{"compound": "CH₃C(CH)C(CH)CH₃ + O → CH₃C(C)C(CH)CH₃ + OH reaction with all species adsorbed on Ru(101̄1)", "method": "harmonic transition-state theory on rev-vdW-DF2", "remark": "this method missed its lab check on barriers", "log₁₀(k_1/s⁻¹), forward step, per site with θ = 1 for each adsorbed reactant, T = 200 °C": 1.2, "log₁₀(k_1/s⁻¹), forward step, per site with θ = 1 for each adsorbed reactant, T = 300 °C": 3.4, "log₁₀(k_1/s⁻¹), forward step, per site with θ = 1 for each adsorbed reactant, T = 400 °C": 4.9, "log₁₀(k_−1/s⁻¹), reverse step, per site with θ = 1 for each reacting adsorbate, T = 300 °C": 2.5}
{"compound": "MoO(OH)(ads) → MoO₂(ads) + H(ads) on the Mo(321) surface", "method": "harmonic transition-state theory on RPBE//rev-vdW-DF2", "log10(k_1/s⁻¹), forward step, T = 200 °C": 8.9, "log10(k_1/s⁻¹), forward step, T = 300 °C": 9.6, "log10(k_1/s⁻¹), forward step, T = 400 °C": 10.1, "log₁₀(k_−1/s⁻¹), reverse step, per site with θ = 1 for each reacting adsorbate, T = 300 °C": -2.0}